1. 2-butyne adsorbed on α-cristobalite SiO2(101) with 4.9 single silanols per nm², coverage 0.61 per nm², intact: r²SCAN+rVV10 deformation energy of the surface 0.10 eV, deformation energy of the adsorbate 0.00 eV, interaction energy of the deformed adsorbate and surface -0.68 eV, nonlocal dispersion term of the adsorption energy -0.21 eV